* NaCuAl2Se4 (space group I-4): HSE formation energy -0.96 eV/atom
* Li2MgGeTe4 (space group I-4), +1% isotropic strain within the (001) plane: r²SCAN mean atomic volume 31.7 Å3/atom